First-principles data

HSE06 hybrid DFT run on C (Fd-3m, No. 227), Na_C defect, charge -2, spin 1/2, about C3v symmetry, nucleus: C with 3 C at 1.47 Å and 1 Na at 1.86 Å, with the most spin finished: isotropic ¹³C hyperfine coupling constant = 94.5 MHz, axial component b of the carbon-13 hyperfine tensor (A∥ = a + 2b) = 75.5 MHz, local spin population from Voronoi analysis = 0.600 electrons, spin-up minus spin-down s occupation in the atom's PAW sphere = 0.027 electrons, spin-up minus spin-down p occupation in the atom's PAW sphere = 0.408 electrons
r2SCAN on HSE06 geometries run on 4H-SiC (P63mc, No. 186), Sc_Si-P_Si pair, 4H polytype, charge +1, spin 1/2, on the quasi-cubic site of Si and the quasi-cubic site of Si, about C1 symmetry, nucleus: C with 4 Si at 1.88 to 1.90 Å, 2.8 Å from the atom with the most spin (remark: in a test radical the isotropic part was over 25% off the all-electron value) finished: isotropic ¹³C hyperfine coupling constant = 14.5 MHz, axial component b of the carbon-13 hyperfine tensor (A∥ = a + 2b) = 8.59 MHz